{"formula": "otherwise clean Si(001)-2×1 with one Ge atom in the nearest like top site not bonded to the site", "case": "reaction SiH2Cl* → SiH2* + Cl* (decomposition of an adsorbed fragment; the group's Cl moves to a surface Si atom that is three or more bonds from its site, and its Si atom bonds to a surface Si atom that is two bonds from its site) at the two atoms of one dimer (Si-SiH2Cl and Si-Cl), slab model with a 2.36 nm² lateral cell", "xc": "rev-vdW-DF2//r2SCAN+rVV10", "remark": "not checked against measurements; the reference surface relaxed to a lower form", "reaction energy to the product at the most stable site found [eV]": -0.69}
{"formula": "hydroxylated m-HfO2(-111) with 2.3 terminal and 2.3 bridging OH per nm²", "case": "reaction O-H* + SiH(NMe2)3 → O-SiH(NMe2)2* + HNMe2 (first ligand exchange), simulation box cross-sectional area: 1.31 nm2", "xc": "HSE06-D3(BJ)//r2SCAN+rVV10", "remark": "not checked against measurements; other bonds change too; the by-product is still bonded", "energy of the adsorbed products relative to the separated reactants, prior to desorption [eV]": -1.16}
{"formula": "SiH3N(CH3)2* dissociation to SiH2N(CH3)2* and H* on NiSi(010) with mixed Ni/Si termination (indexed with b < a < c)", "xc": "optB88-vdW//rev-vdW-DF2", "remark": "not checked against measurements", "ΔEr (each adsorbed species calculated separately) [eV]": -0.73}
{"formula": "loss of one Cl atom from adsorbed Al(CH3)Cl to the Rh(100) surface, leaving Al(CH3)* and Cl*", "xc": "optB88-vdW//rev-vdW-DF2", "remark": "this method puts whole depositions too far uphill", "ΔEr (each adsorbed species calculated separately) [eV]": -0.52}
{"formula": "amorphous InGaZnO4 with 6.9 OH per nm²", "case": "etch step *Zn + *OH + HF(g) + NH3(g) → *Zn-F + H2O(g) + NH3(g) (HF turning OH into H2O, with NH3 as the proton's relay, with its F going to Zn), 1.16 nm² cell", "xc": "ωB97M-V//r2SCAN+rVV10", "remark": "not checked against measurements; one patch of a glass that a learned potential made; the product is barely a minimum; the surface is metastable, as it has a lower form", "ΔE_rxn (separated reactants → adsorbed products, before desorption) [eV]": -1.58}
{"formula": "the reaction Si2Cl6* → SiCl2SiCl3* + Cl* on Co/Si-terminated CoSi2(110)", "xc": "rev-vdW-DF2", "remark": "not checked against measurements", "ΔEr (each adsorbed species calculated separately) [eV]": -1.22}
{"formula": "AlCl₂F(a) → AlCl₂(a) + F(a) on the Al-terminated (10-11) face of Ni₂Al₃", "xc": "rev-vdW-DF2", "remark": "this method puts whole depositions too far uphill", "ΔEr (each adsorbed species calculated separately) [eV]": 0.32}
{"formula": "reaction CoO(EtCp)* → CoO* + (EtCp)* on Co(0001)", "xc": "rev-vdW-DF2", "remark": "this method puts whole depositions too far uphill", "ΔEr (each adsorbed species calculated separately) [eV]": 0.55}
{"formula": "reaction CH3CH2OH* + Cl* → CH3CH2O* + HCl* on Ir(111) precovered with 7.8 Cl per nm²", "case": "slab area 1.03 × 10⁻¹⁴ cm² per cell", "xc": "RPBE//rev-vdW-DF2", "remark": "not checked against measurements; the layer rearranges into a higher form than its reference, and a lower one may exist; the search may have missed a lower arrangement of the layer", "ΔEr (each adsorbed species calculated separately) [eV]": 0.46}
{"formula": "2×1 reconstruction of the clean Ge(001) surface", "case": "reaction Si3H8(g) → SiH(SiH3)2* + H* (dissociative adsorption; SiH(SiH3)2 goes to the Sn atom and H to the Ge atom) at neighbouring atoms of two dimers in one row (bare Ge and bare Sn), slab model with a 2.56 nm² lateral cell", "xc": "rev-vdW-DF2//r2SCAN+rVV10", "remark": "not checked against measurements; a state with two lone dangling bonds may have a lower, spin-polarized form", "overall reaction energy, from the separated reactants to the product [eV]": -1.14}
{"formula": "clean monoclinic ZrO2(-111) surface", "case": "etch step *ZrBr + HBr(g) → *ZrBr-Br + H (on 1 O), where Br is shared with Zr (HBr splitting its H-Br bond; once the site has reacted with 1 HBr), periodic surface cell, 1.33 nm² in area", "xc": "r2SCAN+rVV10", "remark": "not checked against measurements; other bonds change too; the product isn't quite the equation's", "reaction energy ΔEr from the isolated reactants to the product [eV]": -1.13}
{"formula": "CH2CCHC(CH2)O* → CH2CCHCCH2* + O* on Al/Cu-terminated η2-CuAl(001) (axes b < c < a)", "xc": "optB88-vdW//rev-vdW-DF2", "remark": "not checked against measurements", "ΔEr (each adsorbed species calculated separately) [eV]": -0.45}
{"formula": "reaction AlCpCl* → Al(Cp)* + Cl* on Al-terminated D023-ZrAl3(110)", "xc": "optB88-vdW//rev-vdW-DF2", "remark": "this method puts whole depositions too far uphill", "ΔEr (each adsorbed species calculated separately) [eV]": 0.01}
{"formula": "reaction Ru(Me-amd)2* + H* → Ru(Me-amd)* + HMe-amd* on Al/Ru-terminated RuAl(110)", "case": "HMe-amd: N,N'-dimethylacetamidine, Me-amd: N,N'-dimethylacetamidinate", "xc": "rev-vdW-DF2", "remark": "this method puts whole depositions too far uphill", "ΔEr (each adsorbed species calculated separately) [eV]": 0.92}
{"formula": "the reaction WCl5* + Si(CH3)3* → WCl4* + SiCl(CH3)3* on W(110)", "xc": "r2SCAN+rVV10//rev-vdW-DF2", "remark": "this method puts whole depositions too far uphill", "ΔEr (each adsorbed species calculated separately) [eV]": 0.85}
{"formula": "reaction W((CH3)3CN)2(N(CH3)2)2* → W((CH3)3CN)(N(CH3)2)2* + (CH3)3CN* on Si-terminated tetragonal WSi2(112)", "xc": "optB88-vdW//rev-vdW-DF2", "remark": "this method puts whole depositions too far uphill", "ΔEr (each adsorbed species calculated separately) [eV]": -1.02}
{"formula": "fluorinated α-Al2O3 (0001) surface with an F coverage of 10.2 nm⁻²", "case": "ligand transfer F* + AlCl(CH3)2 → CH3* + AlFCl(CH3), which hands CH3 to a top Al atom (originally bonded to 2 O and 2 F; already with 2 CH3 in place of as many F), periodic surface cell, 1.37 nm² in area", "xc": "HSE06-D3(BJ)//r2SCAN+rVV10", "remark": "not checked against measurements; other bonds change too; the product has a lower form; the starting surface has a lower form", "reaction energy ΔE = E(separated products) − E(separated reactants) [eV]": 3.25, "energy change on desorption of the gaseous product [eV]": 2.45}
{"formula": "amorphous CaMgSi2O6", "case": "reaction Ca-O + HF → Ca-F + H-O of one molecule with one Ca-O bond, at one 2.31 Å bond picked for a low transition state, with the attacked Ca bonded to 6 O, and the leaving O to 1 Si and 2 Ca at angles of 108° and 132° to the bond", "xc": "r2SCAN+rVV10", "remark": "this method missed its lab check on reaction energies; a learned potential made the glass; other bonds change too; the search is unsure in glasses with a metal; the molecule falls apart with no barrier; the attacked bond doesn't fully break", "energy change on reaction, starting from the free gas and the gas-free glass (negative when favoured) [eV]": -1.70}
{"formula": "cyclo[CH2CH2CH2CH2CH2CH2CH2CH]* → cyclo[CH2CH2CH2CH2CH2CH2CHCH]* + H* on Pt(111)", "xc": "rev-vdW-DF2", "remark": "not checked against measurements", "ΔEr (each adsorbed species calculated separately) [eV]": -0.43}
{"formula": "the reaction AlH(CH3)2* → Al(CH3)2* + H* on Al/Ni-terminated NiAl(110) precovered with 5.3 CH3 per nm²", "case": "0.94 nm² cell", "xc": "RPBE//rev-vdW-DF2", "remark": "this method puts whole depositions too far uphill", "ΔEr (each adsorbed species calculated separately) [eV]": -0.08}
{"formula": "the reaction Hf(CH3)2Cp2* → Hf(CH3)2(Cp)* + (Cp)* on Si-terminated HfSi(210) (axes b < c < a)", "xc": "r2SCAN+rVV10//rev-vdW-DF2", "remark": "this method puts whole depositions too far uphill", "ΔEr (each adsorbed species calculated separately) [eV]": -1.16}
{"formula": "the reaction SiH3Cl* → SiH3* + Cl* on Ni-terminated δ-Ni2Si(100) (axes b < a < c) precovered with 13.4 Si per nm²", "case": "1.05 nm² cell", "xc": "optB88-vdW//rev-vdW-DF2", "remark": "not checked against measurements; the surface itself rearranges", "ΔEr (each adsorbed species calculated separately) [eV]": -1.24}
{"formula": "reaction Si3H8* → SiH3SiH2* + SiH3* on Si-terminated PtSi(011) (axes b < a < c) precovered with 3.8 CH2CHCH2 per nm²", "case": "slab area 1.58 × 10⁻¹⁴ cm² per cell", "xc": "r2SCAN+rVV10//rev-vdW-DF2", "remark": "not checked against measurements", "ΔEr (each adsorbed species calculated separately) [eV]": -0.80}
{"formula": "otherwise clean Si(001)-2×1 with rebonded SB steps", "case": "reaction PH2* → PH* + H* (decomposition of an adsorbed fragment; the group's H moves to a surface Si atom that is three or more bonds from its site, and its P atom bonds to a surface Si atom that is bonded to its site) at two neighbouring rebonded atoms at a step's foot (Si-PH2 and Si-H), 4.73 nm² cell", "xc": "rev-vdW-DF2//r2SCAN+rVV10", "remark": "not checked against measurements; a bare dimer is flat rather than buckled in some state; its electronic state is in doubt; the steps were kept buckled, though a level form with spins is lower in some methods", "reaction energy (ΔE_rxn) [eV]": -0.37, "reaction energy to the product at the most stable site found [eV]": -0.25}